With RPBE, we obtain for ordered Sc0.5Al0.5N (P4/mmm, no. 123) (+1% strain applied along the [100] axis) a lowest q = 0 optical phonon frequency ν_opt (minus sign if imaginary) of 97.13 cm^-1.

Calculations on YSc2N3 (P-3m1) with DFT (PBE) yield a lowest q = 0 optical phonon frequency ν_opt (minus sign if imaginary) of 143.8 cm^-1.

With MACE-MPA-0+D3(BJ) (machine-learned potential), we obtain for ordered HfS0.5Se1.5 (P3m1, no. 156) ((0001) in-plane biaxial strain of -0.5%) a lowest q = 0 optical phonon frequency ν_opt (minus sign if imaginary) of 23.67 cm^-1.

With SevenNet-l3i5+D3(BJ) (machine-learned potential), we obtain for ordered Hg0.25Cd0.75S0.5Se0.5 (P3m1, no. 156) a lowest q = 0 optical phonon frequency ν_opt (minus sign if imaginary) of 22.40 cm^-1.

With PET-OMat-S (machine-learned potential), we obtain for InGaAlP3 (Imm2) a lowest q = 0 optical phonon frequency ν_opt (minus sign if imaginary) of 75.25 cm^-1.

Calculations on NaCuH2Te2 (Pccm, no. 49) with WC yield a lowest q = 0 optical phonon frequency ν_opt (minus sign if imaginary) of -25.97 cm^-1.

Calculations on Ti2HfCN2 (Immm, no. 71) with PET-OMat-S (machine-learned potential) yield a lowest q = 0 optical phonon frequency ν_opt (minus sign if imaginary) of 176.2 cm^-1.

Calculations on Ba3MgP2O (P4/mmm, no. 123) with SevenNet-l3i5 (machine-learned potential) yield a lowest q = 0 optical phonon frequency ν_opt (minus sign if imaginary) of -118.0 cm^-1.

With DFT (PBE), we obtain for ordered Cd0.75Zn0.25S (P-43m, no. 215) a lowest q = 0 optical phonon frequency ν_opt (minus sign if imaginary) of 51.02 cm^-1 and a birefringence Δn (n_e − n_o) of 0.000.

With DFT (PBEsol), we obtain for Mg4HfSiO8 (F-43m, no. 216) a lowest q = 0 optical phonon frequency ν_opt (minus sign if imaginary) of 148.0 cm^-1, an ε_∞ (isotropic average) of 3.399, a long-wavelength refractive index n_∞ averaged over polarisation directions of 1.844 and a birefringence Δn (n_e − n_o) of 0.000.

Calculations on SnWS2Se2 (P3m1) with rVV10 yield a lowest q = 0 optical phonon frequency ν_opt (minus sign if imaginary) of 24.88 cm^-1.

With PET-OMat-S (machine-learned potential), we obtain for Mn6SnBi (P-6m2, no. 187) a lowest q = 0 optical phonon frequency ν_opt (minus sign if imaginary) of 104.1 cm^-1.